r2SCAN meta-GGA run on Ta5N3 (Cm, No. 8) finished: volume = 12.8 Å³ per atom
r2SCAN meta-GGA run on CaMgRh2O5 (P2_1/m, No. 11) finished: volume = 10.6 Å³ per atom
r2SCANh run on Ca3N2 (Pn-3m) finished: volume = 18.6 Å³ per atom
r2SCAN meta-GGA run on GdIn2O4 (Cm) finished: volume = 14.8 Å³ per atom
r2SCAN+U+rVV10 run on Co2SnO5 (P2_1/c, No. 14), without spin polarization finished: volume = 9.7 Å³ per atom
r2SCAN meta-GGA run on Ba2LaAg2 (P4/mmm, No. 123) finished: volume = 39.4 Å³ per atom
r2SCAN meta-GGA run on CoGaGe2 (P-3m1, No. 164) finished: volume = 15.8 Å³ per atom
r2SCAN meta-GGA run on ZnGa2TiO6 (C2/m) finished: volume = 10.4 Å³ per atom